Simulation summary

We ran r2SCAN+rVV10 shifted to the HSE06 gap on EuRbSb in P4/nmm and found that its refractive index at long wavelengths is 2.46, its electronic permittivity is 6.03, its refractive index at 589 nm is 2.10, its birefringence at long wavelengths is 0.152, its birefringence at 589 nm is 0.392 and its onset of direct absorption at 1 per μm is 1.62 eV.
We ran r2SCAN shifted to the HSE06 gap on NaLiPdF6 in P42nm and found that its refractive index at long wavelengths is 1.64, its electronic permittivity is 2.68, its refractive index at 589 nm is 1.67, its birefringence at long wavelengths is 0.053, its birefringence at 589 nm is 0.058 and its Abbe number is 29.
When C<sub>12</sub>H<sub>8</sub>Cl<sub>2</sub>N<sub>4</sub>Pd in P2<sub>1</sub>/c is calculated with r2SCAN+rVV10 shifted to the HSE06 gap, the refractive index at long wavelengths is 1.83, the electronic permittivity is 3.35, the refractive index at 589 nm is 1.89, the birefringence at long wavelengths is 0.388, the birefringence at 589 nm is 0.445 and the Abbe number is 17.
As measured, FK (Fm-3m) has a refractive index of 1.361 (at 589 nm, 298 K). As measured, FK (phase not stated) has an electronic permittivity of 1.85 (4 K). When FK in Pm-3m is calculated with r2SCAN shifted to the HSE06 gap, the refractive index at long wavelengths is 1.45, the electronic permittivity is 2.10, the refractive index at 589 nm is 1.46, the Abbe number is 110, the onset of direct absorption at 1 per μm is 8.95 eV and the calculated onset above band gap is 0.04 eV.
We ran r2SCAN shifted to the HSE06 gap on RbKNa2O2 in P-3m1 and found that its refractive index at long wavelengths is 1.71, its electronic permittivity is 2.91, its refractive index at 589 nm is 1.76, its birefringence at long wavelengths is 0.118, its birefringence at 589 nm is 0.146 and its Abbe number is 17.
We ran r2SCAN+rVV10 shifted to the HSE06 gap on ClF in P2<sub>1</sub>/c and found that its refractive index at long wavelengths is 1.84, its electronic permittivity is 3.39, its refractive index at 589 nm is 1.90, its birefringence at long wavelengths is 0.575, its birefringence at 589 nm is 0.640 and its Abbe number is 21.
We ran r2SCAN+rVV10 shifted to the HSE06 gap on C<sub>10</sub>H<sub>12</sub>O<sub>2</sub>S<sub>4</sub>W in P-1 and found that its refractive index at long wavelengths is 2.19, its electronic permittivity is 4.78, its refractive index at 589 nm is 2.62, its birefringence at long wavelengths is 0.426, its birefringence at 589 nm is 0.659 and its onset of direct absorption at 1 per μm is 1.87 eV.
We ran r2SCAN+U shifted to the HSE06 gap on NiFeO3 in R3 and found that its refractive index at long wavelengths is 3.11, its electronic permittivity is 9.65, its refractive index at 589 nm is 3.40, its birefringence at long wavelengths is 0.092, its birefringence at 589 nm is 0.352 and its onset of direct absorption at 1 per μm is 1.67 eV.